Crystal	Space group	System	Functional	Remark	Result
N2OSi2	-	recoiling N atom, sinoite structure, axes c < b < a, bonded to 3 Si, 200-atom cell at 0 K, kicked along [0.24 -0.08 -1], 35° from pointing at a bonded neighbour, on a line that passes 1.0 Å from the Si atom 1.4 Å ahead, one trajectory after a recoil of 20.6 eV	RPBE on r²SCAN geometries	not checked against measurements	total formation energy of the relaxed residual defects 2.11 eV
SiC	P63mc	recoiling C atom, 4H polytype, on one of the polytype's inequivalent sites, bonded to 4 Si, 192-atom cell at 0 K, kicked along [0.45 0.55 -1 0.12], 26° from pointing at a bonded neighbour, on a line that passes 0.8 Å from the C atom 3.0 Å ahead, one trajectory after a recoil of 51.4 eV	PBEsol on r²SCAN geometries	not checked against measurements	total formation energy of the relaxed residual defects 8.26 eV
ordered Si0.5Ge0.5	F-43m	recoiling Si atom, bonded to 4 Ge, 144-atom cell at 0 K, kicked along [-1 0.15 0.55], 46° from pointing at a bonded neighbour, on a line that passes 1.1 Å from the Ge atom 4.5 Å ahead, one trajectory after a recoil of 29.7 eV	HSE06 on r²SCAN geometries	not checked against measurements	total formation energy of the relaxed residual defects 2.97 eV
N4Si3	-	recoiling N atom, β-Si3N4 structure, on a threefold axis, bonded to 3 Si, 182-atom cell at 0 K, kicked about 3° off the line of one of its bonds, towards that neighbour, 3° from pointing at a bonded neighbour, 87° from the c axis, on a line that passes 0.1 Å from the Si atom 1.7 Å ahead	r²SCAN molecular dynamics	not checked against measurements	stored energy of the relaxed damage for a recoil energy of 51.4 eV 6.24 eV; stored energy of the relaxed damage for a recoil energy of 56.3 eV 20.72 eV; stored energy of the relaxed damage for a recoil energy of 61.6 eV 20.37 eV
ordered In0.5Ga0.5As	-	recoiling As atom, CuAu-ordered zinc blende structure, bonded to 2 Ga and 2 In, 144-atom cell at 0 K, kicked along [1 -0.47 -0.69], 56° from pointing at a bonded neighbour, on a line that passes 1.2 Å from the In atom 4.8 Å ahead	r²SCAN molecular dynamics	not checked against measurements	stored energy of the relaxed damage for a recoil energy of 13.1 eV 6.19 eV; stored energy of the relaxed damage for a recoil energy of 14.3 eV 5.55 eV
MoS2	-	recoiling Mo atom, 2H polytype, bonded to 6 S, 150-atom cell at 0 K, at r2SCAN+rVV10's lattice, kicked along [-1 0.5 0.5 0.29], 24° from pointing at a bonded neighbour, on a line that passes 1.0 Å from the S atom 2.2 Å ahead	r²SCAN molecular dynamics	not checked against measurements; run without spin, though a magnetic state lies lower	stored energy of the relaxed damage for a recoil energy of 20.6 eV 8.67 eV
AlF3	-	recoiling Al atom, α-AlF3 structure, bonded to 6 F, 176-atom cell at 0 K, kicked along [-0.28 1 -0.72 -0.28], 24° from pointing at a bonded neighbour, on a line that passes 0.8 Å from the F atom 1.6 Å ahead, one trajectory after a recoil of 74 eV	PBEsol on r²SCAN geometries	not checked against measurements	total formation energy of the relaxed residual defects 12.16 eV